Simulation summary

[optB86b-vdW] Ge4S2TeSe (space group Pm) (remark: doubtful: the cell and its end members may not have kept one structure): ΔE_mix vs. P21/m Ge₂SSe and P21/m Ge₂STe = 10.20 meV per atom